crystal & space group & theory & average volume per atom [Å³/atom] \\
\hline
HfSe$_{2}$S & P2$_{1}$/m, No. 11 & r²SCAN+rVV10 & 22.3 \\